Calculated properties

Cd2YCP (P4mm) by DFT (r2SCAN) => ΔHf -0.11 eV atom⁻¹
Sn2Si4C3Ge3 (Cm) by PET-OMat-S (machine-learned potential) => ΔHf 0.38 eV atom⁻¹
MgZnO2 (C2/m) by DFT (LDA) => ΔHf -2.20 eV atom⁻¹
In2GaNSb2 (P3m1) by DFT-PBE => ΔHf 0.18 eV atom⁻¹
CdTeMoO6 (P-421m) by rev-vdW-DF2 => ΔHf -1.67 eV atom⁻¹
Tl2NiZrTe4 (I-42m) by revPBE (remark: doubtful: it includes the strain energy of another functional's geometry) => ΔHf -0.29 eV atom⁻¹
GaScO3 (P3m1) by DFT-PBE (remark: doubtful: it includes the strain energy of another functional's geometry) => ΔHf -2.48 eV atom⁻¹
In4S3Te3 (R3m) by PBE+D3(BJ) => ΔHf -0.37 eV atom⁻¹
Ga3InAlN5 (Cm) by WC (remark: doubtful: it includes the strain energy of another functional's geometry) => ΔHf -0.25 eV atom⁻¹
tungsten mononitride (WN) (F-43m) by DFT-PBE => ΔHf 0.02 eV atom⁻¹; vs expt.: WN (phase not stated): formation enthalpy -24 kJ/mol
lithium orthotantalate (Li3TaO4) (I4/mmm) by PBE+rVV10L (remark: doubtful: it includes the strain energy of another functional's geometry) => ΔHf -2.50 eV atom⁻¹
NaScMn4As4 (C2/m) by DFT-PBE (remark: doubtful: it includes the strain energy of another functional's geometry) => ΔHf -0.31 eV atom⁻¹
SmCo9NiAu3 (Fmm2) by DFT-PBE => ΔHf 0.03 eV atom⁻¹
HgBi2 (Fmmm) by MACE-MPA-0 (machine-learned potential) => ΔHf 0.03 eV atom⁻¹
W2MoCo20C6 (Fm-3m) by DFT-PBE => ΔHf 0.07 eV atom⁻¹
Ge2BiSbS5 (Cm) by DFT-PBE (remark: doubtful: it includes the strain energy of another functional's geometry) => ΔHf -0.22 eV atom⁻¹